Calculations on Sr₆ZrO₈ (strontium zirconium oxide) (Fm3̄m) (temperature: 520, mass of: O, mass: 70.0) with Boltzmann equation in r²SCAN, with O's mass set to 70 yield a share of κ_lat due to interband phonon tunnelling at 520 K (r2SCAN, Boltzmann equation, mass substitution on one element) of 18.00 %, a four-phonon scattering fraction for heat-carrying modes at 520 K from the Boltzmann transport equation with r2SCAN and an altered atomic mass for one element of 14.0 %, a phonon mean free path at 50% cumulative lattice thermal conductivity at 520 K (BTE, r2SCAN, one element's mass changed) of 9.2 nm, an a-axis lattice thermal conductivity κ_lat at 520 K with mass substitution on one element (r2SCAN, phonon BTE) of 2.22 W/(m K), a b-axis lattice thermal conductivity at 520 K (BTE, r2SCAN) with the atomic mass of one element changed of 2.22 W/(m K) and a lattice thermal conductivity along the c axis at 520 K (BTE, r2SCAN, one element's mass modified) of 2.22 W/(m K).